| formula | symmetry | theory | remark | phonon-limited electrical resistivity along a at 673 K [μΩ·cm] | ρb(673 K), phonon-limited [μΩ·cm] | phonon-limited electrical resistivity along c at 673 K [μΩ·cm] | direction-averaged phonon-limited resistivity at 673 K [μΩ·cm] |
|---|---|---|---|---|---|---|---|
| LiIr3 | Imm2, No. 44 | RPBE + Boltzmann transport | the same calculation in r2SCAN missed its lab check | 24.7 | 63.8 | 46.0 | 38.5 |
| CaAu2 | Imma | r2SCAN + Boltzmann transport | this method missed its lab check | 22.4 | 40.6 | 27.9 | 28.5 |